Within HSE06 on r2SCAN geometries, a Zn atom (bonded to 4 O; to 5 O without the defect; 3.42 Å from the defect) at an O vacancy holding one H (charge -1; as H on metal; the missing O was bonded to 2 In, 1 Ga and 1 Zn; nearest metals Zn at 1.6 Å, In at 2.0 Å, In at 2.7 Å, Ga at 3.3 Å and Zn at 3.4 Å) in a-InGaZnO4 (low density, 5.53 g/cc) (remark: such values missed their lab check; a learned potential made the glass; metals trap two of the electrons, and in HSE06 such forms are almost never as stable as charge +1; includes a lasting rearrangement of the glass; the sign means little, as η is near 1) is found to have a ⁶⁷Zn quadrupole coupling C_Q (eQV_zz/h) of -21.5 MHz.